Calculated properties

compound; symmetry; measured; theory; result
CsBF4; Pnma; refractive index = 1.36 (at 589 nm); r2SCAN shifted to the HSE06 gap; "long-wavelength index of refraction 1.39; high-frequency relative permittivity 1.92; index of refraction at 589 nm 1.39; long-wavelength birefringence 0.002; birefringence value (Δn) at λ = 589 nm 0.002; Vd 120"
Y3HfCo8; R3m, No. 160; -; r2SCAN+SOC; "magnetocrystalline anisotropy coefficient 1.10 MJ/m³; magneto-crystalline anisotropy energy E_MCA 0.15 meV per magnetic atom; anisotropy field Ba 5.2 T; κ (magnetic hardness) 2.22; theoretical limit of the magnetic energy product (BH)_max 56 kJ/m³; spin part of the magnetisation 0.53 T"
Zr6RhP2; P-62m, No. 189; -; r²SCAN; "ε1 at 633 nm -1.8; ε″(633 nm) 23"
Rb7Au4H; C2/m; -; r²SCAN; "plasma frequency 1.79 eV; square root of the mean-square Fermi velocity 3.01 ×10⁵ m/s; product of electrical resistivity ρ and carrier mean free path λ 50.7 ×10⁻¹⁶ Ω m²; lowest plasma frequency ωp 1.60 eV; maximum plasma frequency 1.93 eV; ρ0λ along the best axis 42.4 ×10⁻¹⁶ Ω m²"